{"formula": "monoclinic ZrO2", "sg": "P21/c", "case": "Mg on Zr's site next to Ta on Zr's site", "xc": "PBE0", "remark": "the host may rearrange around Mg_Zr–Ta_Zr(+2); the host may rearrange around Mg_Zr(+1)", "binding energy Eb ((Mg_Zr–Ta_Zr)^{2+} from Mg_Zr^{+} + Ta_Zr^{+}, > 0 is attractive) [eV]": 0.04}
{"formula": "GaN", "case": "calcium–indium defect pair (CaGa–InGa)", "xc": "hybrid DFT (HSE06)", "binding energy Eb (EF at the VBM, > 0 is attractive) [eV]": 0.02, "binding energy Eb (EF at midgap, > 0 is attractive) [eV]": -0.05, "binding energy Eb (EF at the CBM, > 0 is attractive) [eV]": -0.05, "binding energy Eb (neutral defects, > 0 is attractive) [eV]": -0.02}
{"formula": "baddeleyite-type HfO2", "case": "scandium–fluorine defect pair (Sc_Hf–F_i)", "xc": "hybrid DFT (HSE06)", "remark": "Sc_Hf–F_i(0) can rearrange into a lower defect; the host may rearrange around Sc_Hf–F_i(0); Sc_Hf–F_i can rearrange into a lower defect; the host may rearrange around Sc_Hf(+1); F_i(+1) can rearrange into a lower defect; F_i can rearrange into a lower defect", "binding energy Eb (Fermi level at the host's own trapped hole's level, > 0 is attractive) [eV]": 0.34}
{"formula": "monoclinic InGaZnO4", "sg": "P2/m, monoclinic", "case": "hafnium–magnesium defect pair (HfIn–MgZn), atomically ordered alloy", "xc": "DFT (r2SCAN)", "binding energy Eb ((Hf_In–Mg_Zn)^{+} from Hf_In^{+} + Mg_Zn^{0}, > 0 is attractive) [eV]": 0.06}
{"formula": "β-Ga2O3", "sg": "C2/m", "case": "Al on Ga's site next to Cl on O's site", "xc": "PBE0", "binding energy Eb ((Al_Ga–Cl_O)^{+} from Al_Ga^{0} + Cl_O^{+}, > 0 is attractive) [eV]": -0.05}
{"formula": "alpha-Al2O3", "sg": "R-3c", "case": "vacancy of Al next to interstitial H", "xc": "hybrid DFT (HSE06)", "remark": "the host may rearrange around v_Al–H_i(+1); v_Al can rearrange into a lower defect", "binding energy Eb ((V_Al–H_i)^{+} from V_Al^{0} + H_i^{+}, > 0 is attractive) [eV]": 1.86}
{"formula": "rutile SnO2", "sg": "P42/mnm", "case": "Zn on Sn's site next to Zn on Sn's site", "xc": "hybrid DFT (HSE06)", "remark": "the host may rearrange around Zn_Sn–Zn_Sn(+2)", "binding energy Eb ((Zn_Sn–Zn_Sn)^{2+} from Zn_Sn^{+} + Zn_Sn^{+}, > 0 is attractive) [eV]": 1.08}
{"formula": "HfZrO4", "sg": "Pc", "case": "vacancy of Hf next to a vacancy of O, an ordered alloy", "xc": "DFT (r2SCAN)", "remark": "the host may rearrange around v_Hf–v_O(+2); a lower state of v_Hf–v_O(+2) may be missing; v_Hf(0) can rearrange into a lower defect; the host may rearrange around v_Hf(0); v_Hf can rearrange into a lower defect", "binding energy Eb ((V_Hf–V_O)^{2+} from V_Hf^{0} + V_O^{2+}, > 0 is attractive) [eV]": 1.40}
{"formula": "AlN", "case": "yttrium–zirconium defect pair (YAl–ZrAl)", "xc": "hybrid DFT (HSE06)", "binding energy Eb ((Y_Al–Zr_Al)^{+} from Y_Al^{0} + Zr_Al^{+}, > 0 is attractive) [eV]": 0.00, "binding energy Eb ((Y_Al–Zr_Al)^{0} from Y_Al^{0} + Zr_Al^{0}, > 0 is attractive) [eV]": 0.25, "binding energy Eb ((Y_Al–Zr_Al)^{-} from Y_Al^{0} + Zr_Al^{-}, > 0 is attractive) [eV]": 0.54}
{"formula": "A-La2O3", "case": "nitrogen–silicon defect pair (NO–SiLa)", "xc": "PBE0", "remark": "N_O–Si_La(+5) may not be converged; N_O(+4) may not be converged", "binding energy Eb ((N_O–Si_La)^{5+} from N_O^{4+} + Si_La^{+}, > 0 is attractive) [eV]": 0.73}
{"formula": "zinc-blende GaAs", "sg": "F-43m", "case": "Be on Ga's site next to C on As's site", "xc": "DFT (r2SCAN)", "binding energy Eb ((Be_Ga–C_As)^{2-} from Be_Ga^{-} + C_As^{-}, > 0 is attractive) [eV]": -0.52}
{"formula": "alpha-quartz SiO2", "sg": "P3221, trigonal", "case": "phosphorus–hydrogen defect pair (P_Si–H_i)", "xc": "DFT (r2SCAN)", "remark": "P_Si–H_i(+2) is lower with its parts further apart", "binding energy Eb ((P_Si–H_i)^{2+} from P_Si^{+} + H_i^{+}, > 0 is attractive) [eV]": -1.67}
{"formula": "bixbyite Y2O3", "case": "silicon–vacancy defect pair (SiY–VY)", "xc": "hybrid DFT (HSE06)", "binding energy Eb ((Si_Y–V_Y)^{2-} from Si_Y^{+} + V_Y^{3-}, > 0 is attractive) [eV]": 1.39}
{"formula": "zircon-type HfSiO4", "case": "vacancy–vacancy defect pair (VO–VO)", "xc": "hybrid DFT (HSE06)", "binding energy Eb ((V_O–V_O)^{4+} from V_O^{2+} + V_O^{2+}, > 0 is attractive) [eV]": 0.92, "binding energy Eb ((V_O–V_O)^{2+} from V_O^{0} + V_O^{2+}, > 0 is attractive) [eV]": 0.97, "binding energy Eb ((V_O–V_O)^{+} from V_O^{0} + V_O^{+}, > 0 is attractive) [eV]": 1.22, "binding energy Eb ((V_O–V_O)^{0} from V_O^{0} + V_O^{0}, > 0 is attractive) [eV]": 0.18, "binding energy Eb ((V_O–V_O)^{2-} from V_O^{2-} + V_O^{0}, > 0 is attractive) [eV]": 0.63, "binding energy Eb ((V_O–V_O)^{3-} from V_O^{2-} + V_O^{-}, > 0 is attractive) [eV]": 0.44}
{"formula": "4H-SiC", "sg": "P63mc, hexagonal", "case": "magnesium–carbon defect pair (Mg_Si–C_i)", "xc": "hybrid DFT (HSE06)", "remark": "Mg_Si–C_i(+2) can rearrange into a lower defect; Mg_Si–C_i can rearrange into a lower defect", "binding energy Eb ((Mg_Si–C_i)^{2+} from Mg_Si^{0} + C_i^{2+}, > 0 is attractive) [eV]": 2.68}
{"formula": "GaSb", "case": "silicon–hydrogen defect pair (Si_Sb–H_i)", "xc": "hybrid DFT (HSE06)", "binding energy Eb (EF at the VBM, > 0 is attractive) [eV]": 0.86, "binding energy Eb (EF at midgap, > 0 is attractive) [eV]": 0.86, "binding energy Eb (neutral defects, > 0 is attractive) [eV]": 1.61}
{"formula": "diamond (C)", "case": "aluminum–carbon defect pair (Al_C–C_i)", "xc": "hybrid DFT (HSE06)", "remark": "Al_C–C_i(+3) has rearranged away from the named sites; Al_C–C_i(+3) may not be converged", "binding energy Eb ((Al_C–C_i)^{3+} from Al_C^{+} + C_i^{+} + h⁺, > 0 is attractive) [eV]": 4.91}
{"formula": "diamond cubic Si", "sg": "Fd-3m", "case": "Ge on Si's site next to a vacancy of Si", "xc": "DFT (r2SCAN)", "remark": "the host may rearrange around Ge_Si–v_Si(-2); the host may rearrange around v_Si(-2)", "binding energy Eb ((Ge_Si–V_Si)^{2-} from Ge_Si^{0} + V_Si^{2-}, > 0 is attractive) [eV]": 0.18}
{"formula": "anatase TiO2", "case": "vacancy–hydrogen defect pair (V_Ti–H_i)", "xc": "DFT (r2SCAN)", "binding energy Eb ((V_Ti–H_i)^{3-} from V_Ti^{4-} + H_i^{+}, > 0 is attractive) [eV]": 1.11}
{"formula": "rutile GeO2", "sg": "P42/mnm, tetragonal", "case": "vacancy–hydrogen defect pair (V_Ge–H_i)", "xc": "hybrid DFT (HSE06)", "remark": "v_Ge–H_i can rearrange into a lower defect; v_Ge(-4) may not be converged; v_Ge can rearrange into a lower defect", "binding energy Eb ((V_Ge–H_i)^{3-} from V_Ge^{4-} + H_i^{+}, > 0 is attractive) [eV]": 3.46}
{"formula": "BN", "sg": "F-43m", "case": "Be on B's site next to interstitial H", "xc": "DFT (r2SCAN)", "binding energy Eb ((Be_B–H_i)^{0} from Be_B^{-} + H_i^{+}, > 0 is attractive) [eV]": 1.72, "binding energy Eb ((Be_B–H_i)^{2-} from Be_B^{-} + H_i^{-}, > 0 is attractive) [eV]": -0.29}
{"formula": "ZrSiO4", "sg": "I41/amd", "case": "P on Si's site next to P on Si's site", "xc": "hybrid DFT (HSE06)", "remark": "some electrons of P_Si–P_Si(-4) may be the host's own; P_Si–P_Si(-4) may not be converged; some electrons of P_Si(-3) may be the host's own", "binding energy Eb (Fermi level at the host's own trapped electron's level, > 0 is attractive) [eV]": -0.31}